Simulation summary

With rev-vdW-DF2 on r2SCAN+rVV10 geometries, we obtain for one Kr atom in amorphous SiO2 with one OH group to six Si (modelled as Si36O75H6) (at one cell's bottleneck, in a ring of 10 Si and 10 O atoms, centred 0.55 Å from the nearest atom of the undisturbed glass, closest contact Kr to H 2.52 Å) (remark: not checked against measurements; the glass is a bond-switching model) a gas permeation barrier, taken as the maximum insertion energy along the easiest path through the glass with respect to the free gas of 2.23 eV and a diffusion barrier (highest point on the lowest-barrier path through the glass, relative to the lowest-energy site) of 2.50 eV.